First-principles data

Task: estimate the DFT-HSE06 result for CaCuAs in P63/mmc (remark: doubtful).
Answer: calculated smallest direct gap 1.345 eV